{"compound": "In2Al2P3As", "space_group": "P3m1", "system": "neutral Al vacancy (next to 1 As and 3 P), 32-atom cell", "method": "SOGGA", "remark": "doubtful: the moment doesn't fit the electron count, so bands are partly filled on this k-mesh", "net spin magnetization integrated over the cell [μ_B]": 1.515, "highest spin moment of any atom [μ_B]": 0.155}
{"compound": "alpha-MoNiO4", "space_group": "C2/m, monoclinic", "system": "point defect Ir_{Mo} (site 2 of 2), on 1 of 4 sublattice sites", "method": "r²SCAN+rVV10", "net spin magnetization integrated over the cell [μ_B]": 11, "highest spin moment of any atom [μ_B]": 1.710}